crystal	symmetry	system	method	remark	result
KN$_3$	R$\bar{3}$m, #166	-	PBEsol	-	Debye temperature (elastic) 197.6 K
C38-type MnAlGe	-	Au$_\text{Ge}$, 1 in 8	HSE06	doubtful: it includes the strain energy of another functional's geometry	substitution energy -0.3 eV
Y$_5$CS$_5$	C2/m, #12	-	LDA	-	calculated bandgap 0.0 eV
Ta$_8$Nb$_5$	P$\bar{1}$, #2	(100) facet, 15.7 Å film	PBEsol	-	surface energy σ 2.7 J/m²
Zr$_6$NiSi$_5$	Amm2, #38	middle pair	LDA	-	density of electronic states g(E) within roughly 0.4 eV on either side of the Fermi level 0.587 states/eV per atom
PbO$_2$	Pnma, #62	Ru$_\text{Pb}$, 1 in 8	r2SCAN	-	length of lattice vector a 8.086 Å; unit cell dimension b 3.477 Å; lattice parameter c 5.554 Å; ⟨d$_{NN}$⟩ (dopant site, 7-fold coordination) 2.039 Å; atomic volume change ΔΩ/Ω$_0$ -2.480 %
Au$_7$Sb$_3$	P$\bar{1}$, #2	V$_\text{Au}^{0}$ (site 1 of 4), 30-atom cell, Au-rich	rev-vdW-DF2	doubtful: it includes the strain energy of another functional's geometry	formation energy -0.2 eV
Ru2NiAl2	I4mm	(110) surface, 6.2 Å film	PBEsol	-	E$_{vac}$ − E$_F$ 4.9 eV
ordered In$_{0.75}$Al$_{0.25}$P$_{0.625}$As$_{0.375}$	P1, #1	N$_\text{P}$ (site 3 of 5), 1 in 10	HSE06	doubtful: it includes the strain energy of another functional's geometry	substitution energy 1.4 eV
BaSe2O5	C2/c	-	HSE06+D3	-	average spacing between neighboring layers 5.929 Å
ZnSb2	P21/c	(100) surface, 9.8 Å film	HSE06	-	calculated bandgap 1.2 eV
Ca$_5$Cu$_2$In	Fmmm, #69	Ga$_\text{In}$, 1 in 4	LDA	-	density of electronic states g(E) within roughly 0.4 eV on either side of the Fermi level 0.692 states/eV per atom
CaRuIrSi$_2$	I$\bar{4}$m2, #119	-	r²SCAN+SOC	-	V/N 17 A^3/atom
Mg$_4$In$_3$Ga$_2$	-	thin (110)-oriented layer, about 8 Å thick (on the ordered crystal's own axes), with Cd for the outermost In	HSE06	-	calculated bandgap 0.0 eV
ordered WHf$_{0.5}$Ti$_{0.5}$SiGe$_3$	C2, #5	-	LDA	-	reflectance at 589 nm 52.82 %; refractive index n (λ = 589 nm) 4.263; extinction coefficient at 589 nm 2.906; refractive index n (λ = 193 nm) 1.571; extinction coefficient at 193 nm 3.461
TaNb$_2$MoCo$_8$	Cm, #8	V$_\text{Co}^{0}$ (site 3 of 4), 36-atom cell, from the pure elements	HSE06	doubtful: it includes the strain energy of another functional's geometry	formation energy 1.3 eV